First-principles data

Q: What does r²SCAN+rVV10 give for the reaction Ta-N + NH3 → Ta-NH2 + H-N of one molecule with one Ta-N bond in Ta3N5 (amorphous) (at one 2.04 Å bond picked as typical, with the attacked Ta bonded to 6 N, and the leaving N to 4 Ta at angles of 99°, 112° and 127° to the bond, with the molecule beside it, before it reacts) (remark: a learned potential made the glass; other bonds change too)?
A: The net Bader charge of the tantalum atom under attack is 2.50 e, the Bader charge on the leaving N atom is -1.63 e, the partial charge (Bader) on the molecule's N is -1.30 e and the transferred-H Bader charge is 0.44 e.